CuAu-ordered In0.5Ga0.5Sb by PW91 (remark: doubtful: it includes the strain energy of another functional's geometry) -> excess enthalpy over a mechanical mixture of F-43m InSb and F-43m GaSb 15.28 meV per atom